Q: What does transition-state theory on rev-vdW-DF2//r²SCAN+rVV10 give for the reaction O-H* + MoCl5 → O-MoCl4* + HCl at a full inhibitor layer of pivalic acid (bound by tBuCOOH + OH* → C5H9O2* + H2O; 2.8 per nm²), less one molecule per cell, on a-SiO$_2$ with a surface OH coverage of 4.1 per nm² (supercell area 1.45 nm², p$_{gas}$ = 10 Pa) (remark: not checked against measurements; one patch of a glass that a learned potential made; the slab has a lower form; with estimated vibrations)?
A: The Arrhenius activation energy for reaction from the adsorbed state (400 °C) is 1.06 eV, the common logarithm of the forward reaction rate coefficient (per second, from the adsorbed state) at 400 °C is 5.3, the log10 of the reverse rate constant in s⁻¹ at 400 °C is 8.8, the Arrhenius desorption energy E$_{des}$ of the gaseous product, T = 400 °C is 0.17 eV, the log10 of the first-order rate constant for desorption of the gaseous product in s⁻¹ at 400 °C is 13.1 and the log10 of the reaction probability at 400 °C is -5.8.

Q: What does transition-state theory on r²SCAN+rVV10 give for the reaction N-H* + MoO2Cl2 → N-MoO2Cl* + HCl at a full inhibitor layer of butylamine (bound by BuNH2 → C4H11N*; 1.7 per nm²), less one molecule per cell, on a-Si$_3$N$_4$ slab terminated by NH$_2$ (4.3 nm⁻²) and NH (4.3 nm⁻²) (supercell area 1.16 nm², p$_{gas}$ = 10 Pa) (remark: not checked against measurements; from a constrained structure, not a true saddle; its edge-sharing tetrahedra may be unusually reactive; one patch of a glass that a learned potential made; the products lie above the transition state; the slab has a lower form; with estimated vibrations)?
A: The Arrhenius activation energy for reaction from the adsorbed state (400 °C) is 0.59 eV, the log10 of the prefactor of the reaction from the adsorbed state in s⁻¹ at 400 °C is 13.2, the common logarithm of the forward reaction rate coefficient (per second, from the adsorbed state) at 400 °C is 8.8 and the log10 of the reaction probability at 400 °C is 0.0.